DFT results

With RPBE//r2SCAN+rVV10, we obtain for the reaction As (adatom) + Si (top layer) → As (top layer) + Si (adatom) (an adatom's exchange into the top layer) on clean strained Si(001)-(2×1), ε_∥ = +1.5% (2.44 nm² slab cell) (remark: not checked against measurements; a bare dimer is flat rather than buckled in some state; on this stretched face a flat dimer may be lower) a ΔE_rxn of -0.28 eV.